{"compound": "bare Ru(0001)", "system": "C atom (bonded to H, 2 C and Hf; one of 5 alike) of intact adsorbed HfCp(NMe2)3, coverage 0.99 per nm²", "method": "r2SCAN ΔSCF on r2SCAN+rVV10 geometries", "remark": "not checked against measurements; the hole is probably overscreened in this small cell; a charge-transfer final state, so the main line may lie higher", "core-level C 1s binding-energy shift (relative to C bonded to H, 2 C and Hf in gaseous HfCp(NMe2)3, after adding the adsorbate-free surface's work function) [eV]": 0.34, "final-state (screening) part of the C 1s shift (relative to C bonded to H, 2 C and Hf in gaseous HfCp(NMe2)3, after adding the adsorbate-free surface's work function) [eV]": -1.61}
{"compound": "monoclinic hafnium oxide", "space_group": "P2_1/c", "system": "titanium-silicon pair (TiHf–SiHf), charge 0, C1 symmetry, atom: the defect's Si, with 4 O as neighbours", "method": "r2SCAN", "single-atom (Einstein) wavenumber (stiffest axis, with all other atoms held) [cm-1]": 624, "single-atom (Einstein) wavenumber (middle axis, with all other atoms held) [cm-1]": 606, "single-atom (Einstein) wavenumber (softest axis, with all other atoms held) [cm-1]": 500}